Simulation summary

bare amorphous InGaZnO4 substrate, Cl atom (in CH3AlCl; bonded to Al) of reacted AlMe2Cl (split into CH3AlCl (on O) and CH3 (on O)), surface coverage 0.86 nm⁻² by r2SCAN+rVV10 (remark: one small patch, and a learned potential made the glass; other products may be lower) → chlorine–aluminum bond length 2.20 Å, perpendicular height above the outermost heavy atom of the adsorbate-free substrate -0.7 Å